Simulation summary

normal spinel Al2MgO4, Ce replacing Al | r²SCAN with HSE06 band edges (remark: less sure for a partly filled d or f shell; the host's gap may be too narrow; not checked against measurements) | (+/0) thermodynamic transition level above the valence band edge 4.18 eV | (+/0) thermodynamic transition level below the conduction band edge 3.00 eV